DFT results

1. Hf₆IrSb₂ in P6̄2m: r²SCAN net magnetization 0.00 μB/atom